[SevenNet-l3i5 (machine-learned potential)] KTlRuF6 (#216): heat of formation = -2.11 eV atom⁻¹
[PET-MAD-S 1.6 (machine-learned potential)] Cs2TiClBr5 (#107): heat of formation = -1.93 eV atom⁻¹
[HSE] VRh2 (I4/mmm): heat of formation = -0.40 eV atom⁻¹
[MS2] Ba2SrIrS6 (Fm-3m) (remark: doubtful: it includes the strain energy of another functional's geometry): heat of formation = -1.14 eV atom⁻¹
[GGA-PBEsol] CdTiSi2O7 (#5): heat of formation = -2.56 eV atom⁻¹
[optB86b-vdW] SbTeO (#139) (remark: doubtful: it includes the strain energy of another functional's geometry): heat of formation = -0.68 eV atom⁻¹
[HSE] Ag2CdGeS3Se (#8): heat of formation = -0.43 eV atom⁻¹
[PET-OMAD-S (machine-learned potential)] ordered In0.8Al0.2P0.4Sb0.6 (#5): heat of formation = -0.14 eV atom⁻¹
[r²SCAN] MgCu2HfTe4 (#121): heat of formation = -0.53 eV atom⁻¹
[HSE] half-Heusler UPtSn: heat of formation = -0.86 eV atom⁻¹
[GGA-PBEsol] PtNiAl2 (I-4m2): heat of formation = -0.79 eV atom⁻¹
[r²SCAN+rVV10] Sn2As2Se5 (P-3m1), P-3m1 order with 0% unlike pairs: heat of formation = -0.19 eV atom⁻¹
[MS2] Mn2CoGa (#123): heat of formation = -0.27 eV atom⁻¹
[MS-B86bl] Au2Nb2SeS5 (Cm) (remark: doubtful: it includes the strain energy of another functional's geometry): heat of formation = -0.49 eV atom⁻¹
[GGA-PBEsol] Pb4CdTe5 (#187): heat of formation = -0.22 eV atom⁻¹
[PBEsol+D3] ordered Ga0.625Al0.375N (#160) (remark: doubtful: it includes the strain energy of another functional's geometry): heat of formation = -1.13 eV atom⁻¹
[rev-vdW-DF2] WTi2S2Te4 (#156): heat of formation = -0.58 eV atom⁻¹
[GGA-PBEsol] Co2NiAl3 (#123): heat of formation = -0.64 eV atom⁻¹
[GGA-PBEsol] Cu2HgGeSeTe3 (Cm): heat of formation = -0.12 eV atom⁻¹
[r²SCAN] Cr3SiP (#63) (remark: doubtful: it includes the strain energy of another functional's geometry): heat of formation = 0.16 eV atom⁻¹
[LAK] SrAg4Ge3 (P4/mmm) (remark: doubtful: it includes the strain energy of another functional's geometry): heat of formation = -0.04 eV atom⁻¹
[mBEEF] TaSe5 (#63) (remark: doubtful: it includes the strain energy of another functional's geometry): heat of formation = -0.30 eV atom⁻¹
[GGA-PBEsol] ordered AgAl0.25Ga0.75Te2 (#5): heat of formation = -0.24 eV atom⁻¹
[LDA] Ni2AuZn (#123): heat of formation = -0.13 eV atom⁻¹